Computed values

Compound & Space group & Method & Result \\
\hline
SrCa$_3$Pd$_2$ & C2/m & r2SCAN+rVV10 & absorptive part of the interband relative permittivity at 0.5 eV 71; absorptive part of the interband relative permittivity at 0.75 eV 55; absorptive part of the interband relative permittivity at 1 eV 27; absorptive part of the interband relative permittivity at 1.25 eV 18; absorptive part of the interband relative permittivity at 1.5 eV 12; absorptive part of the interband relative permittivity at 2 eV 7.2 \\
ScZrRuCu & F$\bar{4}$3m & DFT-r2SCAN & absorptive part of the interband relative permittivity at 0.5 eV 46; absorptive part of the interband relative permittivity at 0.75 eV 40; absorptive part of the interband relative permittivity at 1 eV 32; absorptive part of the interband relative permittivity at 1.25 eV 24; absorptive part of the interband relative permittivity at 1.5 eV 23; absorptive part of the interband relative permittivity at 2 eV 17 \\
K$_2$SrInAs$_2$ & Pmc2$_1$ & r2SCAN+rVV10 & absorptive part of the interband relative permittivity at 0.5 eV 2.1; absorptive part of the interband relative permittivity at 0.75 eV 2.5; absorptive part of the interband relative permittivity at 1 eV 2.9; absorptive part of the interband relative permittivity at 1.25 eV 5.7; absorptive part of the interband relative permittivity at 1.5 eV 3.6; absorptive part of the interband relative permittivity at 2 eV 4.4 \\
Sr$_2$NiAgP$_2$ & P$\bar{6}$m2 & DFT-r2SCAN & absorptive part of the interband relative permittivity at 0.5 eV 14; absorptive part of the interband relative permittivity at 0.75 eV 19; absorptive part of the interband relative permittivity at 1 eV 4.0; absorptive part of the interband relative permittivity at 1.25 eV 5.4; absorptive part of the interband relative permittivity at 1.5 eV 4.9; absorptive part of the interband relative permittivity at 2 eV 6.6 \\
Fe$_2$Pt & Immm & DFT-r2SCAN & absorptive part of the interband relative permittivity at 3 eV 15; absorptive part of the interband relative permittivity at 5 eV 6.9 \\
NbCuGa & I4/mmm & DFT-r2SCAN & absorptive part of the interband relative permittivity at 0.5 eV 47; absorptive part of the interband relative permittivity at 0.75 eV 30; absorptive part of the interband relative permittivity at 1 eV 22; absorptive part of the interband relative permittivity at 1.25 eV 21; absorptive part of the interband relative permittivity at 1.5 eV 23; absorptive part of the interband relative permittivity at 2 eV 21 \\
ZrRh$_7$ & Fm$\bar{3}$m & DFT-r2SCAN & absorptive part of the interband relative permittivity at 3 eV 17; absorptive part of the interband relative permittivity at 5 eV 9.2 \\
Y$_2$Ag$_3$Ga & Pmm2 & DFT-r2SCAN & absorptive part of the interband relative permittivity at 0.5 eV 87; absorptive part of the interband relative permittivity at 0.75 eV 50; absorptive part of the interband relative permittivity at 1 eV 31; absorptive part of the interband relative permittivity at 1.25 eV 22; absorptive part of the interband relative permittivity at 1.5 eV 19; absorptive part of the interband relative permittivity at 2 eV 12 \\
Sc$_2$Mg$_2$Ru & I4/mmm & DFT-r2SCAN & absorptive part of the interband relative permittivity at 0.5 eV 78; absorptive part of the interband relative permittivity at 0.75 eV 31; absorptive part of the interband relative permittivity at 1 eV 27; absorptive part of the interband relative permittivity at 1.25 eV 32; absorptive part of the interband relative permittivity at 1.5 eV 28; absorptive part of the interband relative permittivity at 2 eV 19 \\
TmAu2 & I4/mmm & DFT-r2SCAN & absorptive part of the interband relative permittivity at 0.5 eV 8.4; absorptive part of the interband relative permittivity at 0.75 eV 9.2; absorptive part of the interband relative permittivity at 1 eV 9.1; absorptive part of the interband relative permittivity at 1.25 eV 11; absorptive part of the interband relative permittivity at 1.5 eV 15; absorptive part of the interband relative permittivity at 2 eV 25 \\
Hf$_2$MoAu & P4/mmm & DFT-r2SCAN & absorptive part of the interband relative permittivity at 3 eV 19; absorptive part of the interband relative permittivity at 5 eV 10 \\
copper indium telluride (CuInTe$_2$) & Pmn2$_1$ & r2SCAN+rVV10 & absorptive part of the interband relative permittivity at 3 eV 9.1; absorptive part of the interband relative permittivity at 5 eV 8.6 \\
Ag$_{12}$ZnAl$_3$ & P4/mmm & DFT-r2SCAN & absorptive part of the interband relative permittivity at 3 eV 6.2; absorptive part of the interband relative permittivity at 5 eV 4.1 \\
Pd$_3$CuSb$_8$ & R$\bar{3}$ & DFT-r2SCAN & absorptive part of the interband relative permittivity at 0.5 eV 57; absorptive part of the interband relative permittivity at 0.75 eV 37; absorptive part of the interband relative permittivity at 1 eV 50; absorptive part of the interband relative permittivity at 1.25 eV 46; absorptive part of the interband relative permittivity at 1.5 eV 44; absorptive part of the interband relative permittivity at 2 eV 34 \\
NiRhAs & Pnma & DFT-r2SCAN & absorptive part of the interband relative permittivity at 0.5 eV 35; absorptive part of the interband relative permittivity at 0.75 eV 29; absorptive part of the interband relative permittivity at 1 eV 35; absorptive part of the interband relative permittivity at 1.25 eV 27; absorptive part of the interband relative permittivity at 1.5 eV 27; absorptive part of the interband relative permittivity at 2 eV 20 \\
LaPtAg & Cmcm & DFT-r2SCAN & absorptive part of the interband relative permittivity at 3 eV 13; absorptive part of the interband relative permittivity at 5 eV 7.3 \\
Th5Pb3 & P63/mcm & DFT-r2SCAN & absorptive part of the interband relative permittivity at 0.5 eV 46; absorptive part of the interband relative permittivity at 0.75 eV 38; absorptive part of the interband relative permittivity at 1 eV 39; absorptive part of the interband relative permittivity at 1.25 eV 33; absorptive part of the interband relative permittivity at 1.5 eV 28; absorptive part of the interband relative permittivity at 2 eV 23 \\
CaZnSi & P6$_3$/mmc & DFT-r2SCAN & absorptive part of the interband relative permittivity at 3 eV 7.8; absorptive part of the interband relative permittivity at 5 eV 7.7 \\
Ca3CuAl4 & Pmmn & DFT-r2SCAN & absorptive part of the interband relative permittivity at 3 eV 12; absorptive part of the interband relative permittivity at 5 eV 4.8 \\
Hf$_2$Nb$_2$Al$_3$ & P6/mmm & DFT-r2SCAN & absorptive part of the interband relative permittivity at 0.5 eV 77; absorptive part of the interband relative permittivity at 0.75 eV 55; absorptive part of the interband relative permittivity at 1 eV 51; absorptive part of the interband relative permittivity at 1.25 eV 34; absorptive part of the interband relative permittivity at 1.5 eV 28; absorptive part of the interband relative permittivity at 2 eV 29 \\
CaRh$_2$PdGa$_4$ & R$\bar{3}$m & DFT-r2SCAN & absorptive part of the interband relative permittivity at 0.5 eV 53; absorptive part of the interband relative permittivity at 0.75 eV 36; absorptive part of the interband relative permittivity at 1 eV 34; absorptive part of the interband relative permittivity at 1.25 eV 26; absorptive part of the interband relative permittivity at 1.5 eV 19; absorptive part of the interband relative permittivity at 2 eV 14 \\
LaRh6Si3Sb & P-6m2 & DFT-r2SCAN & absorptive part of the interband relative permittivity at 0.5 eV 24; absorptive part of the interband relative permittivity at 0.75 eV 31; absorptive part of the interband relative permittivity at 1 eV 24; absorptive part of the interband relative permittivity at 1.25 eV 23; absorptive part of the interband relative permittivity at 1.5 eV 31; absorptive part of the interband relative permittivity at 2 eV 21 \\
Y$_6$CuSe$_5$ & C2/m & DFT-r2SCAN & absorptive part of the interband relative permittivity at 0.5 eV 33; absorptive part of the interband relative permittivity at 0.75 eV 32; absorptive part of the interband relative permittivity at 1 eV 26; absorptive part of the interband relative permittivity at 1.25 eV 18; absorptive part of the interband relative permittivity at 1.5 eV 12; absorptive part of the interband relative permittivity at 2 eV 6.8 \\
Ca$_3$N & P6$_3$/mcm & r2SCAN+rVV10 & absorptive part of the interband relative permittivity at 3 eV 2.6; absorptive part of the interband relative permittivity at 5 eV 2.6 \\